Within a calculation of effective masses (r²SCAN on HSE06's structure, without spin-orbit coupling), Pb2TiSnO6 (I4mm) is found to have a r²SCAN mean hole effective mass m_h* of 0.72 m_e, a conduction-band density of states effective mass of 0.59 m_e, a smallest principal value of the conduction-band effective mass tensor of 0.54 m_e, a heaviest principal electron mass of 0.83 m_e, an energy separation to the next conduction band at the CBM of 0.21 eV and a density of states effective mass of holes m_dh of 1.31 m_e.

TiNb16Cu (P-31m, trigonal) was studied in r2SCAN (remark: the magnetic order is undecided), where its largest local moment equals 0.48 μB, its magnetisation μ_0M equals 0.04 T, its magnitude of the spin polarisation of the Fermi-level density of states equals 1 % and its ferromagnetic stabilization energy relative to the lowest competing magnetic order equals 0.1 meV per magnetic atom.

Within r²SCAN+D4, CH3O2N (P-1, triclinic) is found to have a mean atomic volume of 8.9 Å^3/atom.

Bi2CdS4 (Fd-3m) was studied in PBE, averaged at 300 K, where its mean hole effective mass m_h* equals 1.086 m_e.

Within r²SCAN+rVV10, Rb2NaTlF6 (Fm-3m, cubic) is found to have a total magnetic moment per atom of 0.00 μ_B/atom.

In the lab, TiN (Fm-3m) shows a band gap of 0 eV (rock-salt (B1), a metal, no gap). rock-salt TiN was studied in r²SCAN+rVV10, where its theoretical band gap equals 0.00 eV.

Li2MgTiO4 (I-4, tetragonal) was studied in r2SCAN, where its calculated density equals 2.75 g/cm³ and its E_hull (compound itself excluded from the hull) equals 74 meV/atom.

Na2S2O6 (P321, trigonal) was studied in r2SCAN, where its calculated density equals 2.47 g/cm³, its E_hull (compound itself excluded from the hull) equals 26 meV/atom and its cohesion energy equals 4.23 eV atom⁻¹.